Computed values

HSE06 run on orthorhombic strontium arsenide (010) surface (Immm, no. 71), 11.9 Å thick finished: conduction band minimum below the vacuum level = 2.53 eV
PET-OMat-S (machine-learned potential) run on monoclinic VZn₂O₄ (C2/m, no. 12) finished: average volume per atom = 11.9 Å3/atom
HSEsol run on monoclinic Ir₃Ba₂O₈ (C2/m, no. 12) (remark: doubtful: the average over energy may be far from the value at the Fermi level itself, and can even change the other way) finished: N(E) within ~0.4 eV of EF = 0.218 states/eV per atom
r2SCAN run on orthorhombic Al₂Mo (001) surface (Cmcm, no. 63), 7.3 Å thick finished: average nearest-neighbor distance ⟨dNN⟩ = 2.593 angstrom, slab thickness between the outermost nuclei = 5.577 angstrom, minimum distance between any two atoms = 2.586 angstrom